Calculated properties

At the r2SCAN meta-GGA level, Ru2SrO4 (I4/mmm) shows a crystallographic density D_x of 5.70 g/cm3, a ΔE vs. competing phases of 127 meV atom⁻¹ and a crystal binding energy relative to isolated atoms of 5.27 eV atom⁻¹.
At the r2SCAN meta-GGA level, the (121) surface of LiO3 (Imm2) (remark: may be polar) shows a surface energy γ of 0.32 J/m2.